Computed values

Formula & System & Functional & Remark & Length of the new Sn-N bond in the product [Å] \\
\hline
β-Si3N4(0001) terminated with 6.0 NH2 and 6.0 NH groups per nm² & reaction N-H* + N-Sn(NMe2)3* → (N)2Sn(NMe2)2* + HNMe2 (later ligand exchange; following N-H* + Sn(NMe2)4 → N-Sn(NMe2)3* + HNMe2; the grafted Sn is bonded to one NH of the surface), 1.50 nm² surface cell & r2SCAN+rVV10 & may be largely strain & 2.05 \\